r2SCAN gives one H substituting for O in amorphous Ga2O3 (charge 0, with H bonded to Ga at 1.55 Å, and 2.61 Å from the nearest O) (remark: a learned potential made the glass) a QB(H) of -0.39 e.
ωB97M-V/SMD//B3LYP-D4 gives the oxidative attack of H2O2 on the Ge–Si bond of the Ge(SiH3)(OH)2–SiH3 cluster model of SiGe in water (1 further explicit water, etchant at 1 mol/L, multistep oxidation) (remark: this method missed its lab check) an Eel(product complex) − Eel(separated reactants) of -499.9 kJ/mol.
rev-vdW-DF2 gives the reaction CH* → C* + H* on Si-terminated HfSi(210) (axes b < c < a) (remark: this method missed its lab check) an Ea from the adsorbed reactant of 1.69 eV.
ωB97M-V//ωB97X-D3(BJ) gives the gas-phase dissociative ionization e⁻ + AlH3(NEtMe2) → AlH3 + NEtMe2⁺ + 2 e⁻ (remark: not checked against measurements) a thermochemical reaction threshold ΔE(0 K) of 8.94 eV.
HSE06 on r²SCAN geometries gives an O atom (bonded to 1 In, 2 Ga and 1 Zn; 2.70 Å from the defect) at an O vacancy holding two H (charge 0; as two H on metals; the missing O was bonded to 1 In, 1 Ga and 1 Zn; nearest metals Ga at 1.9 Å, Zn at 2.3 Å, In at 2.5 Å, Ga at 2.8 Å and Ga at 3.1 Å) in InGaZnO4 in the amorphous phase (remark: such values missed their lab check; a learned potential made the glass; includes a lasting rearrangement of the glass) a ¹⁷O quadrupolar coupling constant C_Q of 3.19 MHz.
r2SCAN predicts that O bound to the Al vacancy in copper dialuminide (CuAl2) in I4/mcm, #140 (O next to 3 Al, including the vacancy's formation, O taken from O2 gas, removed Al referred to the pure element) (remark: not checked against measurements) has a heat of solution without zero-point correction of -2.96 eV and an E_sol (with ZPE) of -2.93 eV.
rev-vdW-DF2 predicts that Co(CO)(NO) adsorbed on the (111) facet of CoSi2 with Si as the terminating layer has a d_C–O of the adsorbed species of 1.15 Å, a d_Co–N of the adsorbed species of 1.94 Å and a d_N–O of the adsorbed species of 1.42 Å.
HSE06 on r²SCAN geometries predicts that monoclinic β-Ga2O3 (C2/m) with 8.33% of the Ga atoms replaced by Si (3.2×10²¹ cm⁻³) (periodic array of neutral dopants, site beside 4 O, at the undoped r2SCAN lattice, no spin-orbit coupling) (remark: this method missed its lab check) has a band-filling shift of the absorption edge for as many electrons in the rigid bands of the dopant-free host of 1.958 eV, an optical mass for the same number of electrons added to the frozen bands of the undoped host of 0.564 m_0 and an unscreened ħω_p (undoped host, rigid bands, same electron concentration) of 2.78 eV.